Q: What does r2SCAN meta-GGA give for a substitutional potassium impurity at the rubidium site in Rb2PdH4 (I4/mmm) (1 in 8)?
A: The lattice constant a is 6.047 Å, the lattice constant c is 8.018 Å, the mean distance from the doped site to its 8 nearest neighbours is 2.898 Å and the change in volume per atom is -1.577 %.